First-principles data

Compound; Symmetry; Functional; Modulus of elasticity in shear [GPa]; Young's modulus of elasticity [GPa]
tetragonal intermetallic CsTa13GaBi4; P4mm; r²SCAN; 24; 64
TlInP2; R3m; r²SCAN; 31; 79
cubic In4GeTe4; I-43m; r2SCAN+rVV10; 14; 37
Zr3Rh4Si4; Immm; r²SCAN; 96; 248
triclinic Na2ZrGe2O7; P-1; r2SCAN+rVV10; 36; 94
orthorhombic cesium scandium oxide (CsSc3O5); Pmmm; PBEsol; 40; 104
Mg3HfBe2B26; P-1; r2SCAN+rVV10; 162; 374
hexagonal zirconium molybdenum nitride (ZrMo3N6); P6_3/mcm; r²SCAN; 121; 307
Nb3Sb4Te3; Im-3m; r2SCAN+rVV10; 34; 92
tetragonal manganese gallium germanide (Mn5Ga2Ge); P4/mmm; r²SCAN; 54; 134
Be3Ga2Si6O18; P6/mcc; PBEsol; 66; 177
orthorhombic intermetallic WMo; Cmmm; r²SCAN; 144; 372
tetragonal Na2ZnSiSe4; I-42m; r²SCAN; 15; 38
rhombohedral magnesium indium selenide (Mg2In2Se5); R3m; r2SCAN+rVV10; 18; 46
tetragonal sodium magnesium indium telluride (NaMg2InTe4); I-42m; r2SCAN+rVV10; 9; 24
K8HC13O(OH)7; P-1; r2SCAN+rVV10; 21; 52
triclinic vanadium oxide (V3O5); P-1; r2SCAN+U; 92; 241
tetragonal RbNaSr2Ir6Si6; P4mm; r2SCAN+rVV10; 40; 99
Cd5Al4S11; C2; r2SCAN+rVV10; 19; 51
rhombohedral BaMg6Al6Ti2O20; R-3; r2SCAN+U; 99; 249
trigonal radium zinc selenide (RaZn3Se4); P3_121; r2SCAN+rVV10; 25; 65
FeB-type HfSi; Pnma; r²SCAN; 103; 255
cubic lutetium zirconium carbide (Lu3ZrC3); I4_132; r²SCAN; 89; 211
La5Ge2Te2; Cmce; r2SCAN+rVV10; 26; 67